First-principles data

silver bichromate (Ag2Cr2O7) in P-1 by r2SCAN+rVV10 => work of adhesion to Au(111) (r2SCAN+rVV10) 0.73 J/m2, γ_int with Au(111) (r²SCAN+rVV10) 0.84 J/m2, wetting ratio with the gold (111) surface calculated using r2SCAN with the rVV10 van der Waals correction 0.30